r2SCAN+rVV10 gives a surface Si atom (bonded to 3 Si, and to Al of the adsorbate; 0.2 Å below the adsorbate-free surface's top heavy atom) beside intact adsorbed AlMe2(OiPr) on p(2×2) asymmetric-dimer reconstruction of clean Si(100) (at a coverage of 0.85/nm²) (remark: at best metastable, as a reacted form is lower) a shortest Si–Si bond of 2.35 angstrom, a longest Si–Si bond of 2.41 angstrom and a d(Si–Al_ads) of 2.51 angstrom.